Calculated properties

Q: What does r2SCAN+rVV10 on rev-vdW-DF2 geometries give for an ordered monolayer of the phosphonic acid C6H2F5O3P (R-PO(OH)2 → RPO3H* + H*, R = pentafluorophenyl, H* on a surface anion) on clean GaN(10-10) (2.43 molecules/nm², 2 per cell) (remark: not checked against measurements; protons moved, so the layer isn't quite the equation's product)?
A: The reaction energy per molecule (from the uncoated surface and the gas, negative if favourable) is -5.90 eV.

Q: What does optB88-vdW on rev-vdW-DF2 geometries give for an ordered monolayer of the sulfonic acid C10H5F17O3S (R-SO3H → RSO3* + H*, R = 1H,1H,2H,2H-perfluorodecyl, H* on a surface anion) on bare MgO(100) (3.79 molecules per nm², 2 per cell) (remark: not checked against measurements)?
A: The reaction energy per molecule (from the uncoated surface and the gas, negative if favourable) is -3.47 eV.

Task: estimate the optB88-vdW on rev-vdW-DF2 geometries result for an ordered monolayer of the carboxylic acid C7H5F9O2 (R-COOH → RCOO* + ½ H2, R = 1H,1H,2H,2H-perfluorohexyl) on bare Au(111) substrate (2.29 molecules/nm², 1 per cell) (remark: not checked against measurements; without the herringbone reconstruction).
Answer: reaction energy per molecule (from the uncoated surface and the gas, negative if favourable) -0.47 eV

Q: What does rev-vdW-DF2 give for an ordered monolayer of the thiol C6HF5S (R-SH → RS* + H*, R = pentafluorophenyl, H* on a surface anion) on unpassivated (110) face of rutile-structured TiO2 (2.61 molecules/nm², 1 per cell) (remark: not checked against measurements; sensitive to the slab's thickness)?
A: The reaction energy per molecule (from the uncoated surface and the gas, negative if favourable) is -1.07 eV and the reaction energy per area (from the uncoated surface and the gas, negative if favourable) is -2.8 eV/nm².

Q: What does r2SCAN+rVV10 on rev-vdW-DF2 geometries give for an ordered monolayer of the carboxylic acid C7H6O2 (R-COOH → RCOO* + ½ H2, R = phenyl) on bare Re(0001) substrate (5.08 molecules/nm², 2 per cell) (remark: not checked against measurements)?
A: The reaction energy per molecule (from the uncoated surface and the gas, negative if favourable) is -2.05 eV and the work function of the uncoated surface is 5.17 eV.

Q: What does BEEF-vdW on rev-vdW-DF2 geometries give for an ordered monolayer of the thiol C18H38S (R-SH → RS* + ½ H2, R = octadecyl) on bare Ti(0001) substrate (5.39 molecules/nm², 2 per cell) (remark: not checked against measurements; r2SCAN+rVV10's magnetism here may be an artefact; without spin, though the layer may be magnetic)?
A: The reaction energy per molecule (from the uncoated surface and the gas, negative if favourable) is -3.32 eV.

Q: What does rev-vdW-DF2 give for an ordered monolayer of the amine C6H7N (R-NH2 → RNH2*, R = phenyl) on bare Ni(111) substrate (4.81 molecules/nm², 2 per cell) (remark: not checked against measurements)?
A: The reaction energy per molecule (from the uncoated surface and the gas, negative if favourable) is -0.86 eV, the reaction energy per area (from the uncoated surface and the gas, negative if favourable) is -4.1 eV/nm² and the work function of the uncoated surface is 5.36 eV.

Q: What does r2SCAN+rVV10 on rev-vdW-DF2 geometries give for an ordered monolayer of the amine C18H39N (R-NH2 → RNH2*, R = octadecyl) on bare Pd(111) substrate (3.81 molecules/nm², 1 per cell) (remark: not checked against measurements; r2SCAN+rVV10's magnetism here may be an artefact)?
A: The reaction energy per molecule (from the uncoated surface and the gas, negative if favourable) is -2.63 eV and the work function of the uncoated surface is 5.35 eV.

Task: estimate the r2SCAN+rVV10 on rev-vdW-DF2 geometries result for an ordered monolayer of the thiol C6H5F9S (R-SH → RS* + H*, R = 1H,1H,2H,2H-perfluorohexyl, H* on a surface anion) on bare wurtzite ZnO(10-10) (2.98 molecules per nm², 1 per cell) (remark: not checked against measurements).
Answer: reaction energy per molecule (from the uncoated surface and the gas, negative if favourable) -2.57 eV

Task: estimate the r2SCAN+rVV10 on rev-vdW-DF2 geometries result for an ordered monolayer of the thiol C6HF5S (R-SH → RS* + ½ H2, R = pentafluorophenyl) on bare RuAl(110) (3.19 molecules per nm², 2 per cell) (remark: not checked against measurements; r2SCAN+rVV10's magnetism here may be an artefact).
Answer: reaction energy per molecule (from the uncoated surface and the gas, negative if favourable) -2.46 eV and work function of the uncoated surface 4.82 eV

Q: What does rev-vdW-DF2 give for an ordered monolayer of the phosphonic acid C6H2F5O3P (R-PO(OH)2 → RPO3H* + H*, R = pentafluorophenyl, H* on a surface anion) on clean α-Al2O3(0001) surface (2.56 molecules/nm², 1 per cell) (remark: not checked against measurements; protons moved, so the layer isn't quite the equation's product; includes a rearrangement of the surface)?
A: The reaction energy per molecule (from the uncoated surface and the gas, negative if favourable) is -4.67 eV and the reaction energy per area (from the uncoated surface and the gas, negative if favourable) is -11.9 eV/nm².

Q: What does BEEF-vdW on rev-vdW-DF2 geometries give for an ordered monolayer of the alkyne C12H5F17 (R-C≡CH → RCC* + ½ H2, R = 1H,1H,2H,2H-perfluorodecyl) on bare Pt(111) substrate (2.5 molecules/nm², 1 per cell) (remark: not checked against measurements)?
A: The reaction energy per molecule (from the uncoated surface and the gas, negative if favourable) is -1.68 eV and the work function of the uncoated surface is 5.92 eV.

Task: estimate the r2SCAN+rVV10 on rev-vdW-DF2 geometries result for an ordered monolayer of the carboxylic acid C12H22O2 (R-COOH → RCOO* + ½ H2, R = undec-10-enyl) on bare Al(111) substrate (3.63 molecules/nm², 1 per cell) (remark: not checked against measurements; a thicker slab binds a little more weakly).
Answer: reaction energy per molecule (from the uncoated surface and the gas, negative if favourable) -2.59 eV

Q: What does optB88-vdW on rev-vdW-DF2 geometries give for an ordered monolayer of the phosphonic acid C10H6F17O3P (R-PO(OH)2 → RPO3H* + ½ H2, R = 1H,1H,2H,2H-perfluorodecyl) on bare Co(0001) substrate (3.17 molecules/nm², 1 per cell) (remark: not checked against measurements)?
A: The reaction energy per molecule (from the uncoated surface and the gas, negative if favourable) is -2.89 eV.

Q: What does r2SCAN+rVV10 on rev-vdW-DF2 geometries give for an ordered monolayer of the sulfonic acid C8H18O3S (R-SO3H → RSO3* + H*, R = octyl, H* on a surface anion) on bare tetragonal SrTiO3(001), TiO2-ended (3.3 molecules/nm², 1 per cell) (remark: not checked against measurements)?
A: The reaction energy per molecule (from the uncoated surface and the gas, negative if favourable) is -3.60 eV.

Task: estimate the BEEF-vdW on rev-vdW-DF2 geometries result for an ordered monolayer of the phosphonic acid C2H7O3P (R-PO(OH)2 → RPO3H* + ½ H2, R = ethyl) on bare Rh(111) (4.6 molecules per nm², 2 per cell) (remark: not checked against measurements).
Answer: reaction energy per molecule (from the uncoated surface and the gas, negative if favourable) -0.90 eV and work function of the uncoated surface 5.36 eV